DFT results

Within LAK on r2SCAN geometries, a Zn atom (bonded to 4 O; to 3 O without the defect; 3.39 Å from the defect) at interstitial H (charge +1; as a hydroxyl; nearest metals Zn at 2.3 Å, Ga at 2.6 Å, Ga at 2.6 Å, Zn at 2.6 Å and Zn at 2.7 Å) in Ga-Zn-O in the amorphous phase (Ga:Zn at. ratio 1:1) (remark: such values missed their lab check; a learned potential made the glass) is found to have a C_Q (e²qQ/h) of ⁶⁷Zn of 45.6 MHz.
S substituting for O in monoclinic gallia (q = +1, S = 1/2, 3-fold coordinated O site with a mean Ga–O distance of 1.91 Å, approximate C1 symmetry) was studied in r2SCAN on HSE06 geometries (remark: this charge is never the stable one), where its spin population summed over all Ga atoms equals 0.02 electrons, its spin population summed over all O atoms equals 0.46 electrons and its spin population summed over all S atoms equals 0.53 electrons.
Within r2SCAN + harmonic transition-state theory, Br interstitial migration in cubic cobalt monoaluminide (CoAl) in Pm-3m (exposed to HBr and H2 at 1 bar each, extrapolated from infinite dilution, ignoring compound formation) (remark: not checked against measurements; run without spin, though r2SCAN would give the crystal moments; the small cell strains the interstitial, raising its energy; the small cell strains the saddle, raising its energy) is found to have a log10 permeability in atoms/(m·s) at 100 °C of -139.7, a log10 permeability in atoms/(m·s) at 400 °C of -69.9 and a log10 permeability in atoms/(m·s) at 800 °C of -37.5.
Within ωB97X-D3(BJ), the gas-phase protolysis Al(CH3CH(CH3)O)(CH3)2 + CH3OH → Al(CH3CH(CH3)O)(CH3O)(CH3) + CH4 is found to have a length of the reacting Al–C bond in the first reactant of 1.95 angstrom, a MBO(Al–C) for the reacting bond in the first reactant of 1.08, a Hirshfeld charge of Al in the first reactant of 0.61 e, a R_H–O (reacting bond in reactant 2) of 0.96 angstrom and a H–O Mayer bond order in the second reactant (reacting bond) of 0.98.
Within rev-vdW-DF2, the reaction AlH3(N(CH3)3)* → AlH3* + N(CH3)3* on Al-terminated Al3Ti(110) precovered with 17.9 Ti per nm² (A = 1.4 nm²) (remark: this method missed its lab check on clean surfaces' barriers; the surface itself rearranges; the program warned about an electronic state; further bonds break past the saddle) is found to have an energy of the activated complex relative to the reactant in the gas phase of -3.43 eV and a ΔE_TS relative to the clean surface (gas-phase reference for both) of -2.55 eV.
a regular aluminum–oxygen bond near the interface of amorphous Al2O3 on monolayer WSe2 (1.8 Å into the amorphous Al2O3 from interface 1, total charge 0, reaction: among the atoms of Al-O + H2, a step that breaks Al-O and H-H and forms Al-H, Al-O and O-H) was studied in HISS (remark: one path at one site in one model; a more direct path may be much lower; an end point may not be fully relaxed; the path dips below its end; not checked against measurements), where its reverse activation energy equals 0.88 eV.
cubic niobium(IV) carbide (NbC) in Fm-3m (tensile loading in the [100] direction, uniaxial stress state) was studied in r2SCAN, where its ε_trans along [010] at ε_axial = +1% equals -0.2 %, its ε_trans along [010] at ε_axial = +2.5% equals -0.4 % and its ε_trans along [010] at ε_axial = +5% equals -0.7 %.
Al substituting for Ga next to Cd substituting for Ga in wurtzite gallium(III) nitride (charge 0, spin 1/2, about Cs symmetry, nucleus: Ga with 4 N at 1.92 to 1.96 Å, 5.16 Å from the atom with the most spin, mean of 2 alike) was studied in HSE06, where its C_Q(⁶⁹Ga) equals -7.02 MHz, its nuclear quadrupole coupling asymmetry η equals 0.68, its Voronoi spin population of the atom equals 0.002 electrons, its site-projected net spin of s character (PAW sphere) equals -0.001 electrons, its p-orbital spin population in the atom's PAW sphere equals 0.002 electrons and its integrated d spin density inside the atomic PAW sphere equals 0.003 electrons.